First-principles data

the Wulff shape of antipolar orthorhombic (Pbca) ZrO2, long axis a, with water at a chemical potential of -1.0 eV from a free molecule's energy at 0 K, built from the faces (001), (010), (011), (100), (201), (210), (211) | r²SCAN+rVV10 (remark: not checked against measurements) | area share of the (211) faces 28 % | area share of the (100) faces 8 % | area share of the (010) faces 7 % | area share of the (011) faces 10 % | area share of the (201) faces 8 %